First-principles data

| Formula | Symmetry | Theory | Result |
|---|---|---|---|
| InCuNaS₃ | Imm2 | PBEsol+D3(BJ) | DOS near E_F (about ±0.2 eV) 0.427 states/eV per atom |
| VMoN₂ | Pmm2 | DFT (PBEsol) | DOS near E_F (about ±0.2 eV) 0.489 states/eV per atom; mean Fermi velocity ⟨v_F⟩ 3.792 10⁵ m/s |